[DFT (PBEsol)] CaPb4Se3S2 (#8): transverse sound velocity vt of the polycrystalline aggregate = 2.045 km/s, elastic Debye temperature θD = 226.4 K
[DFT (PBEsol)] InAl2P2Sb (#44): transverse sound velocity vt of the polycrystalline aggregate = 2.932 km/s, elastic Debye temperature θD = 335.1 K
[HISS] YTeF (#63): transverse sound velocity vt of the polycrystalline aggregate = 2.158 km/s, elastic Debye temperature θD = 245.6 K
[PET-OMat-S (machine-learned potential)] Ba-Rh-Zn-Cd compound Ba3Rh6Zn2Cd (#12): transverse sound velocity vt of the polycrystalline aggregate = 1.748 km/s, elastic Debye temperature θD = 199.4 K